formula & space group & method & result & observed \\
\hline
WNi2Ir & Pmmn & r²SCAN & density 16.18 g/cm³; energy above competing phases 21 meV/atom; cohesive energy 6.25 eV/atom; states at Fermi level 0.75 per eV per atom & - \\
Bi2O2Te & I4/mmm & r²SCAN+rVV10 & density 9.58 g/cm³; energy above competing phases -32 meV/atom; cohesive energy 3.68 eV/atom & - \\
AsRhTi & Pnma & r²SCAN & density 8.36 g/cm³; energy above competing phases -100 meV/atom; cohesive energy 5.29 eV/atom; states at Fermi level 0.14 per eV per atom & - \\
KNa5O3 & P21/m & PBE & density 2.26 g/cm³; cohesive energy 2.88 eV/atom & - \\
CsF3Mo & I4/mcm & r²SCAN+U & density 4.79 g/cm³; energy above competing phases 195 meV/atom & - \\
RbSeTl & C2/m & r²SCAN+rVV10 & density 5.95 g/cm³; energy above competing phases -44 meV/atom; cohesive energy 2.85 eV/atom & - \\
vacancy-ordered double perovskite Cs2PtBr6 & Fm-3m & rev-vdW-DF2 & density 5.21 g/cm³; energy above competing phases -131 meV/atom & - \\
Cl4TeTi2 & C2/c & r²SCAN+U+rVV10 & density 3.29 g/cm³; energy above competing phases 89 meV/atom & - \\
F3Sn & Fm-3m & r²SCAN & density 3.54 g/cm³; energy above competing phases 36 meV/atom; cohesive energy 4.04 eV/atom & - \\
Cs2F6MnRb & I4/mmm & r²SCAN+U & density 4.40 g/cm³; energy above competing phases -14 meV/atom & - \\
MgMn3Te4 & I-42m & r²SCAN+rVV10 & density 4.87 g/cm³; cohesive energy 3.41 eV/atom & - \\
BiBr & C2/m & r²SCAN+D4 & density 6.42 g/cm³; energy above competing phases 32 meV/atom & - \\
H8La2Ni5 & P321 & PBEsol & density 6.50 g/cm³; states at Fermi level 0.30 per eV per atom & - \\
ThCr2Si2-type Ir2LaSi2 & - & r²SCAN & density 10.90 g/cm³; energy above competing phases -89 meV/atom; cohesive energy 6.63 eV/atom; states at Fermi level 0.31 per eV per atom & - \\
Cl4CuMo & Cmcm & r²SCAN+U+rVV10 & density 3.87 g/cm³; energy above competing phases 57 meV/atom & - \\
SiC2F5 & P1 & r²SCAN+rVV10 & density 2.27 g/cm³; energy above competing phases 55 meV/atom; cohesive energy 5.47 eV/atom & - \\
CsFeSnS3 & Fmmm & r²SCAN+rVV10 & density 4.13 g/cm³ & - \\
Sr4CoO5 & Pmmm & r²SCAN & density 5.16 g/cm³; energy above competing phases 32 meV/atom; cohesive energy 5.20 eV/atom & - \\
CuNaSe & P6_3/mmc & r²SCAN & density 4.63 g/cm³; energy above competing phases 23 meV/atom & - \\
CrO4V & I4_1md & r²SCAN+U+rVV10 & density 4.76 g/cm³; energy above competing phases 30 meV/atom & - \\
Cl3Re & R32 & r²SCAN+rVV10 & density 4.38 g/cm³; energy above competing phases 64 meV/atom; cohesive energy 3.84 eV/atom & Cl3Re (R-3m): density = 4.81 g/cm³ (298 K), cohesive energy = 3.65 eV per atom (heats of formation) \\
HgPd & I4_1/amd & r²SCAN & density 14.51 g/cm³; energy above competing phases 82 meV/atom; cohesive energy 2.42 eV/atom; states at Fermi level 0.35 per eV per atom & HgPd (potarite, P4/mmm): density = 15.03 g/cm³ (calculated from X-ray cell) \\
NiSc2Si2 & C2/m & PBE & density 4.18 g/cm³; energy above competing phases 8 meV/atom; cohesive energy 5.29 eV/atom; states at Fermi level 0.77 per eV per atom & - \\
Ba3I3Rh & I4_132 & r²SCAN & density 4.84 g/cm³; energy above competing phases 40 meV/atom; cohesive energy 3.61 eV/atom & - \\